{"formula": "Ga impurity at the Sigma 3 (111) symmetric tilt boundary about [11̄0] in bcc Mo", "case": "substituting on the most open Mo site, one solute atom per 0.69 nm²", "xc": "DFT-r2SCAN", "remark": "this method missed its lab check", "solute segregation energy, referenced to a substitutional site in bulk Mo (negative values favour segregation) [eV]": -0.44}
{"formula": "interfacial Ni at coincident Mo(110)/TiN(001)", "case": "most stable interstitial site, one solute atom per 0.84 nm², matched at 12:10 surface cells, rotated by 26.2°, TiN strained by -1.9% and -4.1%", "xc": "DFT-r2SCAN", "remark": "not checked against measurements; an idealized interface, with no sites tried inside the TiN", "solute segregation energy, referenced to a substitutional site in bulk Mo (negative values favour segregation) [eV]": -1.75}
{"formula": "Al at the coincidence interface of Mo(110) with N-terminated WC-type TaN(0001)", "case": "substituting on the most compressed Mo site, one solute atom per 1.05 nm², matched at 15:14 surface cells, rotated by 0.4°, TaN strained by 1.4% and -0.7%", "xc": "DFT-r2SCAN", "remark": "not checked against measurements; an idealized interface, with no sites tried inside the TaN", "solute segregation energy, referenced to a substitutional site in bulk Mo (negative values favour segregation) [eV]": 0.43}